1. Cu2LaLuO4 (space group P-3m1): DFT-PBEsol m_e* 0.77 m0
2. Cu4FeS4 (space group I-42m), uniaxial [001] strain of +1%: DFT (LDA) magnetic moment per atom 0.44 Bohr magnetons per atom